Computed values

With r2SCAN meta-GGA, we obtain for tetragonal ZnFe5Sc2B2 (space group P4/mbm, #127) a d<sub>NN</sub>(Fe–B) of 2.14 Å, a d<sub>NN</sub>(Sc–B) of 2.51 Å and a d<sub>NN</sub>(Fe–Zn) of 2.58 Å.
Calculations on Ti<sub>3</sub>SiC (space group Cmcm, #63) with r2SCAN meta-GGA yield a real part of the dielectric constant at a wavelength of 633 nm of 4.5 and an imaginary dielectric function ε<sub>2</sub>(633 nm) of 17.
Calculations on Mg<sub>2</sub>HgCdS<sub>4</sub> (space group I-42m, #121) with r2SCAN shifted to the HSE06 gap yield a theoretical absorption onset relative to the band gap of 0.03 eV, an absorption threshold for vertical transitions at α = 10 μm⁻¹ of 3.61 eV, an α<sub>direct</sub> at λ = 589 nm of 0.00 per μm and an ideal PCE at 0.5 μm absorber thickness (direct transitions only) of 10.1 %.
Calculations on TlMnTiCl<sub>6</sub> (space group Cc, #9) with HSE06 hybrid DFT yield a theoretical band gap of 2.6 eV.
Calculations on ZrNiAs (space group P6<sub>3</sub>/mmc, #194) with r2SCAN meta-GGA yield a reflectivity at 450 nm of 44 %, a reflectivity at 550 nm of 49 %, a reflectivity at 633 nm of 51 % and a reflectivity at 650 nm of 50 %.
Calculations on Rb3CeP2S8 (space group P21) with r2SCAN+rVV10 yield a net magnetization of 0.1 μ_B/atom.
With r2SCAN+rVV10, we obtain for GaF<sub>3</sub>·3H<sub>2</sub>O (space group R3m, #160) a ΔE<sub>hull</sub> of 0.0 meV atom⁻¹, a crystal binding energy relative to isolated atoms of 3.84 eV per atom and a calculated density of 2.68 g cm⁻³.
Calculations on SrSnB<sub>12</sub> (space group Fm-3m, #225) with r2SCAN meta-GGA yield an electric field gradient (EFG) V<sub>zz</sub> at strontium nuclei of 0.00 ×10²¹ V/m², an electric field gradient (EFG) V<sub>zz</sub> at tin nuclei of 0.00 ×10²¹ V/m², an electric field gradient (EFG) V<sub>zz</sub> at boron nuclei of -1.22 ×10²¹ V/m², an EFG asymmetry (B) of 0.07, a size of the B NMR quadrupolar coupling C<sub>Q</sub> of 1.19 MHz and a highest nuclear quadrupole resonance frequency of boron of 0.597 MHz.
Calculations on Ca<sub>2</sub>MgRh<sub>2</sub> (space group P4/mbm, #127) with r2SCAN meta-GGA yield an imaginary part of the dielectric constant due to interband transitions at 0.5 eV of 17, an imaginary part of the dielectric constant due to interband transitions at 0.75 eV of 12, an imaginary part of the dielectric constant due to interband transitions at 1 eV of 22, an imaginary part of the dielectric constant due to interband transitions at 1.25 eV of 29, an imaginary part of the dielectric constant due to interband transitions at 1.5 eV of 26 and an imaginary part of the dielectric constant due to interband transitions at 2 eV of 19.
Calculations on Cr<sub>2</sub>Si<sub>2</sub>O<sub>7</sub> (space group C2/m, #12) with r2SCAN+U yield a stiffness coefficient c<sub>44</sub> of 126 GPa, a stiffness coefficient c<sub>55</sub> of 115 GPa, a stiffness coefficient c<sub>66</sub> of 82.4 GPa, a stiffness coefficient c<sub>15</sub> of -6.3 GPa, a stiffness coefficient c<sub>25</sub> of 33.3 GPa and a stiffness coefficient c<sub>35</sub> of 6.9 GPa.
Calculations on TiCoNiIn (space group F-43m) with r2SCAN meta-GGA yield a shear modulus of elasticity of 81.7 GPa, an E-modulus of 209 GPa, a negative ratio of transverse to axial strain of 0.28, a calculated density of 8.24 g cm⁻³, a hydrostatic bulk modulus of 157 GPa and a universal anisotropy index A^U of 0.62.
With r2SCAN meta-GGA, we obtain for MoMn<sub>4</sub>Ru (space group F-43m, #216) a partial DOS of Mo 4d states at E<sub>F</sub> per eV and Mo atom of 0.83, a partial DOS of Mn 3d states at E<sub>F</sub> per eV and Mn atom of 0.88 and a partial DOS of Ru 4d states at E<sub>F</sub> per eV and Ru atom of 0.92.